Simulation summary

At the PBEsol level, Mo adatom (single) on Mo(110), top layer Mo_3Mn in composition (remark: not checked against measurements; the added element's arrangement is assumed) shows an activation energy for adatom hopping along the easiest direction of 1.106 eV and an activation barrier for atomic exchange between the adatom and the surface layer of 1.282 eV.
According to PBEsol, a single Ru adatom on the Ta(110) surface whose outermost layer is one-quarter Sb (remark: not checked against measurements; probably depends on the cell's size; the added element's arrangement is assumed) has an activation energy for adatom hopping along the easiest direction of 1.098 eV and an activation barrier for atomic exchange between the adatom and the surface layer of 0.462 eV.